r2SCAN+rVV10 predicts that the (01-12) surface of zinc tin telluride (ZnSn4Te5) (P3m1) has a surface formation energy of 0.38 J/m^2.